Simulation summary

We ran HSE06 on the (010) surface of TiBi2 (Fddd) (7.6 Å film) and found that its calculated band gap is 0.0 eV.

We ran MACE-MPA-0 (machine-learned potential) on Pu2Ni2Sn(100) surface (P4/mbm) (3.5 Å thick) (remark: not the ground state) and found that its surface energy is 1.1 J/m².

We ran optB88-vdW on FePdSb4(001) surface (P21/c) (6.4 Å thick) and found that its density of states within about 0.2 eV of the Fermi level is 0.629 states/eV per atom, its spin polarisation near the Fermi level is -17.46 % and its largest spin moment on one atom is 1.337 μB.

When a neutral C vacancy in VZrCN (R-3m) (32-atom cell, from the pure elements) is calculated with HSE06 (remark: doubtful: it includes the strain energy of another functional's geometry), the formation energy is 0.2 eV.

We ran PBEsol on MnCo2Ga4 (P4/mmm) and found that its density of states within about 0.4 eV of the Fermi level is 0.615 states/eV per atom and its largest spin moment on one atom is 2.085 μB.

When TiNbWAl(110) surface (P4mm) (4.6 Å thick) is calculated with PBEsol, the calculated band gap is 0.0 eV.

We ran r²SCAN on HfPo(10-10) surface (P63/mmc) (12.8 Å thick) and found that its density of states within about 0.2 eV of the Fermi level is 0.245 states/eV per atom.

We ran r²SCAN on the (010) surface of InAuAs2 (C2/m) (5.5 Å film) (remark: doubtful) and found that its density of states within about 0.2 eV of the Fermi level is 0.302 states/eV per atom.

When BaMgRu2O8 (I-4) is calculated with PBEsol+DMFT, the largest lasting moment of a d shell in the paramagnet is 1.174 μB and the largest instantaneous moment of a d shell is 1.904 μB.

When La2Rh2Ga (Cmce) is calculated with PBEsol, the volume is 21 Å³ per atom.

When a neutral Mg-on-Sc antisite (site 1 of 3) in MgSc5Pt4 (P4/mmm) (40-atom cell) is calculated with vdW-DF2, the density of states within about 0.4 eV of the Fermi level is 0.776 states/eV per atom.

We ran r2SCAN+D3(BJ)-ATM on Cs2VF4(001) surface (I4/mmm) (7.3 Å thick) (remark: not the ground state) and found that its largest spin moment on one atom is 2.412 μB.

When Ti3W(001) surface (Cmcm) (8.8 Å thick) is calculated with HSE12s, the density of states within about 0.2 eV of the Fermi level is 0.789 states/eV per atom.

When LaSc2Al3(110) surface (P4/mmm) (7.3 Å thick) is calculated with HSE12s+SOC, the density of states within about 0.2 eV of the Fermi level is 0.772 states/eV per atom.

We ran mBEEF on Co2AlSiGe (Cm) and found that its density of states within about 0.4 eV of the Fermi level is 0.348 states/eV per atom.

We ran r2SCAN+SOC on Hf substituting for Ti in TiMoSi (P31m) (1 in 9) and found that its substitution energy is 0.0 eV.

We ran r2SCAN+rVV10 on La5Sn2Ge(010) surface (Pbam) (19.0 Å thick) and found that its work function is 2.7 eV.

When Ga4BP5(11-20) surface (R3m) (7.4 Å thick) is calculated with PBEsol, the electron affinity is 4.4 eV.

We ran PBEsol+DMFT on a vanadium-on-gallium substitution (site 2 of 2) in 3R-gallium monoselenide (doped with 25% vanadium) and found that its largest lasting moment of a d shell in the paramagnet is 2.750 μB and its largest instantaneous moment of a d shell is 3.054 μB.

We ran r²SCAN on the neutral titanium vacancy (V(Ti)) in Ti2NbB4 (Immm) (35-atom supercell) and found that its mean outward shift of the defect site's first shell of neighbours is 0.009 Å and its largest shift of a host atom is 0.085 Å.

When CoPTe(100) surface (Pmn21) (7.2 Å thick) is calculated with PBEsol, the density of states within about 0.2 eV of the Fermi level is 0.569 states/eV per atom.

When Ti7NbN8 (R-3m) is calculated with r²SCAN, the lattice constant a is 3.003 Å and the lattice constant c is 59.23 Å.

When MnRh5In4(101) surface (P4/mmm) (6.2 Å thick) is calculated with r²SCAN, the density of states within about 0.2 eV of the Fermi level is 0.471 states/eV per atom, the spin polarisation near the Fermi level is 16.45 % and the largest spin moment on one atom is 3.994 μB.

When V7Co6(10-11) surface (R-3m) (11.9 Å thick) is calculated with PBEsol, the surface energy is 3.3 J/m².

We ran PBEsol on Ni2GeO4 (I41/amd) and found that its largest spin moment on one atom is 1.538 μB. As measured, Ni2GeO4 (spinel, Fd-3m) has an ordered moment of 2.2 μB (for Ni, neutron diffraction).

When Sc5As4S (I4/m) is calculated with HISS, the density of states within about 0.4 eV of the Fermi level is 0.183 states/eV per atom.

We ran HSE06 on an iron-on-copper substitution (Fe(Cu)) in stannite-type Cu2CdSnTe4 (1/8 substitution) (remark: doubtful) and found that its calculated widest gap near the Fermi level is 0.501 eV.

When BaSr4Ca8 (C2/m) is calculated with LDA (remark: doubtful: it includes the strain energy of another functional's geometry), the formation energy is 0.0 eV per atom.

When Tl2ZrF6(10-10) surface (P-3m1) (21.0 Å thick) is calculated with vdW-DF3-opt2 (remark: doubtful: it includes the strain energy of another functional's geometry), the surface energy is 0.2 J/m².

We ran MACE-MPA-0 (machine-learned potential) on Bi substituting for Te (next to 3 Ge and 3 Sb) in GeSb2Se2Te2 (Cm) (1 in 12) (remark: doubtful: it includes the strain energy of another functional's geometry) and found that its substitution energy is 0.5 eV.

When AgTeSe4 (P2/c) is calculated with OFR2, the density of states within about 0.4 eV of the Fermi level is 0.446 states/eV per atom.

When the neutral gallium vacancy (V(Ga)) (site 2 of 3) in Ba2PtZn3Ga4 (P-4m2) (vs. pure elements, 30 atoms/cell) is calculated with HSE06 (remark: doubtful: it includes the strain energy of another functional's geometry), the formation energy is 0.9 eV.